Calculated properties

Formula  Space group  Method  Remark  ΔE_mix vs. R-3c GaLaO3 and R-3c GaYO3 [meV per atom]
YLaGa2O6  No. 155  PBE  doubtful: the cell and its end members may not have kept one structure  9.272